Compound	Space group	Case	Theory	Mean transverse strain [%]
MnRh6Co	P-6m2	-1.2% uniaxial strain along [1-100]	GGA-PBE	0.325
GeBiSbTe4	No. 166	+2% uniaxial strain along [1-100]	rVV10	-0.665
NiCuIn3	P3m1	-0.5% uniaxial strain along [1-100]	GGA-PBEsol	0.158
ordered W0.5Mo0.5SeTe	No. 156	+0.75% uniaxial strain along [11-20]	rev-vdW-DF2	-0.146
gold lead oxide (AuPbO2)	No. 194	+1.6% uniaxial strain along [0001]	GGA-PBE	-0.857
RhCo4Ni intermetallic	No. 156	+1.5% uniaxial strain along [1-100]	GGA-PBEsol	-0.404
In6PAs4Sb	R3	-1% uniaxial strain along [1-100]	GGA-PBE	0.280
ordered W0.5Mo0.5SSe	No. 187	-0.5% uniaxial strain along [1-100]	r2SCAN+D3(BJ)	0.087
sodium niobate (NaNbO3)	No. 161	-0.75% uniaxial strain along [0001]	GGA-PBE	0.165
NbMoCo6 intermetallic	No. 187	-3.6% uniaxial strain along [11-20]	GGA-PBE	1.020
ordered Mg0.75Zn0.25O	No. 123	-3% uniaxial strain along [001]	LDA	0.867
zeta′-SnAu5	-	+1% uniaxial strain along [11-20]	GGA-PBE	-0.412
Sc4GeAlC2	No. 187	-1.5% uniaxial strain along [0001]	GGA-PBE	0.243
HfZrSiGeO8	I-4m2	-3% uniaxial strain along [110]	GGA-PBE	1.087
ordered Si0.5Ge0.5O2	No. 109	+1% uniaxial strain along [001]	GGA-PBEsol	-0.335
MoTaSe2Te2	No. 187	-2.4% uniaxial strain along [1-100]	rev-vdW-DF2	0.625
Co3PtNi3 intermetallic	No. 160	+1% uniaxial strain along [0001]	GGA-PBEsol	-0.208
zirconium nitride (ZrN)	No. 194	-3% uniaxial strain along [1-100]	GGA-PBE	0.701
wurtzite InSb	P63mc	+2.4% uniaxial strain along [1-100]	GGA-PBE	-0.604
trigonal tellurium	-	-0.8% uniaxial strain along [1-100]	GGA-PBEsol	0.219
Ta6AsP5	No. 189	+2% uniaxial strain along [0001]	GGA-PBEsol	-0.762
ordered Sr0.5Ca0.5AlO3	No. 123	-1.5% uniaxial strain along [001]	GGA-PBE	0.393
ordered Hg0.5Zn0.5S	No. 156	+1.6% uniaxial strain along [0001]	GGA-PBE	-0.488
ZnHg2S2Se	No. 156	-3% uniaxial strain along [1-100]	GGA-PBE	1.013